Simulation summary

crystal	space group	system	method	result
V₂TiTaN₄	Pmm2	-	HSE12s	volume 9.2 Å^3/atom
TiZr₂Si₆	C222	-	DFT-PBEsol	ΔEf -0.62 eV atom⁻¹
ordered In₀.₄Al₀.₆N	R3m	-	DFT (r2SCAN)	cell length a 3.256 angstrom; lattice constant c 40.51 angstrom; calculated density 5.098 g cm⁻³; mean distance to the closest neighbouring atom 1.929 angstrom; d_min(Al–first shell) 1.854 angstrom; distance from Al to its farthest first-shell neighbor 1.972 angstrom
SrSeO₄	I4₁/a	-	r2SCAN+D4	ε(0) 8.9
RuNb₂Ti₂	I4/mmm	-	DFT-PBEsol	calculated E_gap 0.00 eV
Pd₂HfSi	P6₃/mmc	-	DFT-PBEsol	mean density of states in a window of roughly ±0.2 eV centred on EF 0.622 states/eV per atom; Hill-averaged shear modulus GH 68.88 GPa; Hill Young's modulus EH 184.0 GPa; C11 286.8 GPa; C12 171.0 GPa; C13 116.9 GPa
Zr₃Ge₃Ta₂C₂	Fmmm	-	DFT (r2SCAN)	ΔEf 0.38 eV atom⁻¹
rutile SnO₂	-	+1.2% shear strain between [001] and [110]	DFT (r2SCAN)	lowest zone-centre optic mode frequency (negative when imaginary) 119.4 cm-1
HgCd₃STe₃	P3m1	-1% uniaxial strain along [11-20]	DFT (LDA)	volume 30.8 Å^3/atom
CdCuAgGeS₄	I4̄	-	rSCAN	volume 21.3 Å^3/atom
RuNbSi	I4mm	-	DFT-PBEsol	room-temperature resistivity 41.4 uOhm cm
InCdVBr6	P312	-	DFT-PBEsol	volume 30.4 Å^3/atom